DFT results

At the LAK level, Ni3PdZn4As4 (P-43m) shows a N(E) within ~0.4 eV of EF of 0.364 states/eV per atom. According to r2SCAN+D3(BJ), Ta₃ZrSi₂Ge₂Te₄ (Fmm2) has a mass density of 8.599 g/cm³, a mean nearest-neighbour (NN) spacing of 2.702 Å, a lattice parameter along the a axis of 7.179 Å, a lattice parameter b of 7.182 Å, a lattice parameter c of 20.16 Å and an avg. distance from Si to its 8 NNs of 2.615 Å. According to HSE06 hybrid DFT, Zr2TaRh (P4/mmm) has a theoretical Eg of 0.0 eV. According to MGGAC, Zr₂In₂Ag₂TeSe₅ (Pm) has a directional harmonic mean hole mass ⟨1/mh*⟩⁻¹ of 0.488 m_0. At the PET-OMAD-S (machine-learned potential) level, AlIn₄P₄Sb (Imm2) (remark: without LO-TO splitting) shows an ω_max(Γ) of 389 cm^-1. At the HSE06 hybrid DFT level, CuAu₂Ti (P4mm) shows a theoretical Eg of 0.0 eV. According to r2SCAN meta-GGA, beta-Al2TiO5 (Cmcm) (+1% uniaxial strain along [001]) has an εs of 16. At the PBEsol+DMFT level, PdNi₃ (I4/mmm) shows a maximum PM-phase persistent d-shell moment of 0.474 Bohr magnetons, a max. instantaneous d moment of 1.046 Bohr magnetons and a ratio of the quasiparticle effective mass to the band mass of 2.701.